Computed values

* monoclinic Li<sub>2</sub>Al<sub>2</sub>CrSbO<sub>8</sub> [Cm, No. 8]: r²SCAN+U, with HSE06's ε∞ total (electronic + ionic) dielectric constant 9
* beta-HfMo<sub>2</sub>O<sub>8</sub>: r²SCANh total (electronic + ionic) dielectric constant 12